zinc blende BP [F-43m, cubic], substitutional As impurity at the B site (As<sub>B</sub>) by r²SCAN → unpaired electron number in the q = +2 state 0.0, unpaired electron number in the q = +1 state 1, unpaired electron number in the q = 0 state 0.0, As site-projected magnetic moment inside the PAW augmentation sphere, defect charge +1 0.07 μB
tetragonal BaTiO<sub>3</sub> [P4mm, tetragonal], substitutional Rh impurity at the Ti site (Rh<sub>Ti</sub>) by r²SCAN (remark: the perfect host is probably unstable at 0 K; the spin is unsure) → unpaired electron number in the q = +2 state 3, unpaired electron number in the q = +1 state 2, unpaired electron number in the q = 0 state 1, unpaired electron number in the q = -1 state 0.0, unpaired electron number in the q = -2 state 1, Rh site-projected magnetic moment inside the PAW augmentation sphere, defect charge +2 1.39 μB
ordered In<sub>0.125</sub>Al<sub>0.875</sub>N [Cm, monoclinic], interstitial Ta atom (Ta<sub>i</sub>), chemically ordered alloy by r²SCAN (remark: the spin is unsure; a lower state may be missing) → unpaired electron number in the q = +5 state 0.0, unpaired electron number in the q = +4 state 1, unpaired electron number in the q = +1 state 2, unpaired electron number in the q = 0 state 1
4H-SiC, substitutional Mo impurity at the C site (Mo<sub>C</sub>), Wyckoff 2b site, 4-fold coordinated by Si, mean neighbour distance 1.88 Å by r²SCAN (remark: the spin is unsure) → unpaired electron number in the q = +3 state 1, unpaired electron number in the q = +2 state 0.0, unpaired electron number in the q = +1 state 1, unpaired electron number in the q = 0 state 0.0, unpaired electron number in the q = -1 state 1, Mo site-projected magnetic moment inside the PAW augmentation sphere, defect charge +3 0.66 μB
ordered Ge<sub>0.25</sub>Si<sub>0.75</sub> [P-4m2, tetragonal], substitutional Br impurity at the Ge site (Br<sub>Ge</sub>), chemically ordered alloy by r²SCAN → unpaired electron number in the q = +1 state 0.0, unpaired electron number in the q = 0 state 1, Br site-projected magnetic moment inside the PAW augmentation sphere, defect charge 0 0.04 μB
normal spinel MgAl<sub>2</sub>O<sub>4</sub>, substitutional Be impurity at the Al site (Be<sub>Al</sub>) by r²SCAN → unpaired electron number in the q = 0 state 1, unpaired electron number in the q = -1 state 0.0
B-Ta<sub>2</sub>O<sub>5</sub>, substitutional Ru impurity at the Ta site (Ru<sub>Ta</sub>) by r²SCAN (remark: the spin is unsure) → unpaired electron number in the q = +3 state 0.0, unpaired electron number in the q = +2 state 1, unpaired electron number in the q = +1 state 2, unpaired electron number in the q = 0 state 3, unpaired electron number in the q = -1 state 2, unpaired electron number in the q = -2 state 1
monoclinic Ga<sub>2</sub>O<sub>3</sub>, interstitial Ag atom (Ag<sub>i</sub>) by r²SCAN (remark: the spin is unsure; a lower state may be missing) → unpaired electron number in the q = +3 state 0.0, unpaired electron number in the q = +2 state 1, unpaired electron number in the q = +1 state 0.0, Ag site-projected magnetic moment inside the PAW augmentation sphere, defect charge +2 0.39 μB
zinc blende GaSb [F-43m, cubic], substitutional C impurity at the Ga site (C<sub>Ga</sub>) by r2SCAN+rVV10 (remark: a lower state may be missing) → unpaired electron number in the q = +1 state 0.0, unpaired electron number in the q = 0 state 1, C site-projected magnetic moment inside the PAW augmentation sphere, defect charge 0 0.14 μB
monoclinic HfO2 [P21/c], Bi on Hf's site by r²SCAN → unpaired electron number in the q = +1 state 0.0, unpaired electron number in the q = 0 state 1, unpaired electron number in the q = -1 state 0.0, Bi site-projected magnetic moment inside the PAW augmentation sphere, defect charge 0 0.17 μB
2H-WSe<sub>2</sub>, substitutional Ir impurity at the W site (Ir<sub>W</sub>) by r2SCAN+rVV10 (remark: the spin is unsure) → unpaired electron number in the q = +1 state 0.0, unpaired electron number in the q = 0 state 1, unpaired electron number in the q = -1 state 0.0, Ir site-projected magnetic moment inside the PAW augmentation sphere, defect charge 0 0.16 μB
wurtzite GaN [P6<sub>3</sub>mc, hexagonal], substitutional Li impurity at the Ga site (Li<sub>Ga</sub>) by r²SCAN (remark: the spin is unsure) → unpaired electron number in the q = 0 state 2, unpaired electron number in the q = -1 state 1, unpaired electron number in the q = -2 state 0.0
α-Al2O3 [R-3c], Y on Al's site by r²SCAN → unpaired electron number in the q = +1 state 1, unpaired electron number in the q = 0 state 0.0
wurtzite CdSe, substitutional Co impurity at the Cd site (Co<sub>Cd</sub>) by r2SCAN+rVV10 → unpaired electron number in the q = +1 state 4, unpaired electron number in the q = 0 state 3, Co site-projected magnetic moment inside the PAW augmentation sphere, defect charge +1 2.58 μB, Co site-projected magnetic moment inside the PAW augmentation sphere, defect charge 0 2.44 μB
zinc blende BAs, substitutional N impurity at the As site (N<sub>As</sub>) by r²SCAN → unpaired electron number in the q = 0 state 0.0, unpaired electron number in the q = -1 state 1, N site-projected magnetic moment inside the PAW augmentation sphere, defect charge -1 0.07 μB
gamma-InSe, interstitial As atom (As<sub>i</sub>) by r2SCAN+rVV10 (remark: the spin is unsure; a lower state may be missing) → unpaired electron number in the q = +1 state 0.0, unpaired electron number in the q = 0 state 1, unpaired electron number in the q = -1 state 0.0, As site-projected magnetic moment inside the PAW augmentation sphere, defect charge 0 0.33 μB
Si<sub>2</sub>ON<sub>2</sub> [Cmc2<sub>1</sub>, orthorhombic], substitutional Zr impurity at the Si site (Zr<sub>Si</sub>) by r²SCAN (remark: the spin is unsure) → unpaired electron number in the q = +1 state 1, unpaired electron number in the q = 0 state 0.0, unpaired electron number in the q = -2 state 0.0
tungstenite (WS<sub>2</sub>) [P6<sub>3</sub>/mmc, hexagonal], substitutional C impurity at the W site (C<sub>W</sub>) by r2SCAN+rVV10 (remark: the spin is unsure) → unpaired electron number in the q = 0 state 0.0, unpaired electron number in the q = -1 state 1, C site-projected magnetic moment inside the PAW augmentation sphere, defect charge -1 0.01 μB
wurtzite AlN [P63mc], B on N's site by r²SCAN (remark: the spin is unsure) → unpaired electron number in the q = +4 state 0.0, unpaired electron number in the q = +3 state 1, unpaired electron number in the q = +2 state 0.0, unpaired electron number in the q = +1 state 3, unpaired electron number in the q = 0 state 2, unpaired electron number in the q = -1 state 1
sellaite (MgF<sub>2</sub>), substitutional Li impurity at the Mg site (Li<sub>Mg</sub>) by r²SCAN → unpaired electron number in the q = 0 state 1, unpaired electron number in the q = -1 state 0.0
zinc-blende GeSi [F-43m], Fe on Si's site by r²SCAN → unpaired electron number in the q = 0 state 4, Fe site-projected magnetic moment inside the PAW augmentation sphere, defect charge 0 3.24 μB
wurtzite BeO, substitutional Ni impurity at the Be site (Ni<sub>Be</sub>) by r²SCAN → unpaired electron number in the q = +2 state 2, unpaired electron number in the q = +1 state 3, unpaired electron number in the q = 0 state 2, unpaired electron number in the q = -1 state 1, unpaired electron number in the q = -2 state 0.0, Ni site-projected magnetic moment inside the PAW augmentation sphere, defect charge +2 1.22 μB
ordered Hf<sub>0.5</sub>Zr<sub>0.5</sub>O<sub>2</sub> [Cmmm, orthorhombic], interstitial W atom (W<sub>i</sub>) by r²SCAN (remark: the spin is unsure; a lower state may be missing) → unpaired electron number in the q = -4 state 0.0, W site-projected magnetic moment inside the PAW augmentation sphere, defect charge +5 0.65 μB, W site-projected magnetic moment inside the PAW augmentation sphere, defect charge +2 1.57 μB, W site-projected magnetic moment inside the PAW augmentation sphere, defect charge +1 0.78 μB
zinc blende GaAs, interstitial B atom (B<sub>i</sub>) by r²SCAN (remark: the spin is unsure; a lower state may be missing) → unpaired electron number in the q = +1 state 0.0, unpaired electron number in the q = 0 state 1, unpaired electron number in the q = -1 state 0.0, B site-projected magnetic moment inside the PAW augmentation sphere, defect charge 0 0.12 μB
diamond (C), substitutional H (H<sub>C</sub>) by r²SCAN (remark: the spin is unsure) → unpaired electron number in the q = +1 state 0.0, unpaired electron number in the q = 0 state 1, unpaired electron number in the q = -1 state 2, unpaired electron number in the q = -2 state 1, H site-projected magnetic moment inside the PAW augmentation sphere, defect charge 0 0.00 μB, H site-projected magnetic moment inside the PAW augmentation sphere, defect charge -1 0.00 μB
MgO [Fm-3m], interstitial P by r²SCAN (remark: the spin is unsure; a lower state may be missing) → unpaired electron number in the q = +5 state 0.0, unpaired electron number in the q = +3 state 0.0, unpaired electron number in the q = +1 state 0.0, unpaired electron number in the q = 0 state 1, unpaired electron number in the q = -1 state 0.0
Cu<sub>2</sub>O [Pn-3m, cubic], substitutional C impurity at the O site (C<sub>O</sub>) by r²SCAN (remark: the spin is unsure) → unpaired electron number in the q = +2 state 0.0, unpaired electron number in the q = +1 state 1, unpaired electron number in the q = -1 state 1, unpaired electron number in the q = -2 state 0.0, C site-projected magnetic moment inside the PAW augmentation sphere, defect charge +1 0.06 μB, C site-projected magnetic moment inside the PAW augmentation sphere, defect charge -1 0.14 μB
h-BN [P6<sub>3</sub>/mmc, hexagonal], interstitial P atom (P<sub>i</sub>) by r2SCAN+rVV10 (remark: the spin is unsure; a lower state may be missing) → unpaired electron number in the q = +3 state 0.0, unpaired electron number in the q = +2 state 1, unpaired electron number in the q = +1 state 2, unpaired electron number in the q = 0 state 1, unpaired electron number in the q = -1 state 0.0, unpaired electron number in the q = -2 state 1
CuAu-ordered Ga<sub>0.5</sub>Al<sub>0.5</sub>As [P-4m2, tetragonal], substitutional Ag impurity at the Ga site (Ag<sub>Ga</sub>), chemically ordered alloy by r²SCAN (remark: the spin is unsure) → unpaired electron number in the q = 0 state 2, unpaired electron number in the q = -1 state 1, unpaired electron number in the q = -2 state 0.0, Ag site-projected magnetic moment inside the PAW augmentation sphere, defect charge 0 0.20 μB, Ag site-projected magnetic moment inside the PAW augmentation sphere, defect charge -1 0.11 μB
YAl3N4 [Cm], Ge on Al's site, an ordered alloy, on the 2a site with 4 N neighbours at a mean 1.96 Å by r²SCAN → unpaired electron number in the q = +1 state 0.0, unpaired electron number in the q = 0 state 1, unpaired electron number in the q = -1 state 0.0
trigonal LiNbO<sub>3</sub>, substitutional Sb impurity at the Nb site (Sb<sub>Nb</sub>) by r²SCAN → unpaired electron number in the q = +2 state 0.0, unpaired electron number in the q = +1 state 1, unpaired electron number in the q = 0 state 0.0
ZnInGaO<sub>4</sub> [R3m, rhombohedral], substitutional Pt impurity at the Ga site (Pt<sub>Ga</sub>) by r²SCAN (remark: the spin is unsure) → unpaired electron number in the q = +2 state 1, unpaired electron number in the q = +1 state 2, unpaired electron number in the q = 0 state 1, unpaired electron number in the q = -1 state 0.0, Pt site-projected magnetic moment inside the PAW augmentation sphere, defect charge +2 0.24 μB, Pt site-projected magnetic moment inside the PAW augmentation sphere, defect charge +1 1.03 μB